* Sn5Ge3Si2 (Cm), Al_Ge center (next to 2 Si and 2 Sn), 11.1% Al doping: PW91 electronic density of states near the Fermi level (within about 0.4 eV) 0.133 states/eV per atom
* ZrTiO4 (P21), (001) face, 10.3 Å thick: vdW-DF-C09 EA 1.53 eV